Calculated properties

HISS run on LiCu₃ (R-3m) finished: V/N = 12 Å^3/atom